First-principles data

formula, space group, case, method, remark, result
indium gallium zinc oxide (ZnInGaO₄), R3m, "neutral vacant zinc site, in the zinc-rich limit", r2SCAN, -, defect formation enthalpy ΔH_f 6.80 eV
ordered MgSe₀.₂S₀.₈, I4/mmm, "(112) surface, MgS-terminated, with MgS, MgS and MgS beneath, from the bulk band edges", HSE06, -, EA 2.37 eV
ordered Ga₀.₂Al₀.₈P, Imm2, antisite phosphorus on the gallium sublattice, r²SCAN with HSE06 band edges, -, emission linewidth at 300 K for hole capture by the +1 charge state 0.29 eV
AlSiO3(OH), P21/c, "(10-2) surface, ending in O over O and SiH, from the bulk band edges", r2SCAN, -, EA 1.65 eV
SiS2, P21/c, "Si on S's site, site 4e at 0.23 0.61 0.51, in the growth that favours it most", r²SCAN+rVV10 with HSE06 band edges, further charges may be stable, "formation energy (charge -2, Fermi level at VBM) 9.45 eV"
hafnium pyroarsenate (HfAs₂O₇), P2₁/c, "substitutional silicon impurity at the arsenic site, 4e site (0.28, 0.69, 0.57)", r²SCAN with HSE06 band edges, further charges may be stable, unpaired-spin count for q = 0 1; unpaired-spin count for q = -1 0.00
Cu₂ZnO₄, Fd3̄m, "neutral vacant zinc site, in the zinc-rich limit", r2SCAN, -, unrelaxed formation energy E_f 6.14 eV; net moment change -2 μB
Y₂OS₂, P2₁/c, "substitutional zirconium impurity at the yttrium site, 4e site (0.08, 0.14, 0.32)", r²SCAN with HSE06 band edges, further charges may be stable, (+1/0) CTL above the VBM 2.77 eV; (+1/0) CTL below the CBM 0.81 eV
Bi3InMo2O12, C2/c, "interstitial H, in the growth that favours it most", r²SCAN with HSE06 band edges, -, energy of defect formation with the Fermi level at the gap centre 0.19 eV
cesium hexafluorozirconate (Cs₂ZrF₆), P3̄m1, substitutional erbium impurity at the zirconium site, r²SCAN with HSE06 band edges, further charges may be stable, "N_unpaired (excluding 4f, q = 0) 1; N_unpaired (excluding 4f, q = -1) 0.00"
Ba4B2ON4, Cmce, Be on B's site, r²SCAN with HSE06 band edges, further charges may be stable, "zero-phonon transition energy for electron capture by the q = 0 defect 2.95 eV; lattice relaxation energy for electron capture by the 0 charge state 0.56 eV; average phonon energy for electron capture in charge state 0 39 meV; Huang–Rhys factor S (lower bound, electron capture, q = 0) 14.2; classical barrier for nonradiative electron capture in the 0 charge state 2.54 eV; photoluminescence peak energy for radiative recombination of a conduction-band electron with the defect in charge state 0 2.39 eV"
Zn4B6O13, I-43m, Zn vacancy, r²SCAN with HSE06 band edges, -, (+2/+1) CTL above the VBM 0.71 eV; (+2/+1) CTL below the CBM 4.77 eV; (−1/−2) CTL above the VBM 2.63 eV; (−1/−2) CTL below the CBM 2.85 eV